TaCoNi [No. 74] / PBEsol+SOC (remark: doubtful: it includes the strain energy of another functional's geometry) / mixing energy relative to TaCo$_2$ and TaNi$_2$ in the Fd-3m structure: -19.10 meV/atom